Calculated properties

compound  symmetry  case  theory  remark  result
MnRh₂Cd₄  P4/mmm  in the unit cell of MnRh₂Ga₄  r2SCAN  -  electronic DOS in a window of about ±0.4 eV centered on the Fermi energy 0.438 states/eV per atom; Hill-averaged shear modulus GH 49.74 GPa; Young's modulus (Voigt–Reuss–Hill average) 140.8 GPa; C11 395.2 GPa; C12 161.2 GPa; C13 262.3 GPa
Ba₃CaGe₂O₉  P3̄m1  -  PBEsol  -  electronic DOS in a window of about ±0.4 eV centered on the Fermi energy 0.720 states/eV per atom
Ti₂TaMoGeSi  Pm  [001]–[010] shear strain: +2.4%  vdW-DF-cx  -  electronic DOS in a window of about ±0.4 eV centered on the Fermi energy 0.702 states/eV per atom
CoNiPt₂  Pmm2  -  WC  -  electronic DOS in a window of about ±0.4 eV centered on the Fermi energy 1.279 states/eV per atom; spin polarization ratio near the Fermi energy -39.96 %; largest local spin magnetic moment μ_spin 1.928 Bohr magnetons
Cu₂ZnGeTe₄  Aem2  -  PBEsol  -  electronic DOS in a window of about ±0.4 eV centered on the Fermi energy 0.169 states/eV per atom; energy relative to the ordered I4̄2m structure 1.851 meV per atom
Ir₂In₅  C2/c  -  LDA  -  electronic DOS in a window of about ±0.4 eV centered on the Fermi energy 0.296 states/eV per atom
Ba₄CuAgAu₂O₈  I4/mmm  under an applied pressure of 10 GPa  r2SCAN  doubtful: the average over energy may be far from the value at the Fermi level itself, and can even change the other way  electronic DOS in a window of about ±0.4 eV centered on the Fermi energy 0.503 states/eV per atom
Ti₃AlC₂ (titanium aluminium carbide 312)  P6₃/mmc  [11̄00]–[0001] shear strain: +1.5%  HSE06  -  electronic DOS in a window of about ±0.4 eV centered on the Fermi energy 0.225 states/eV per atom; E(ε) − E(0) 1.224 meV per atom; σ_shear 2.075 GPa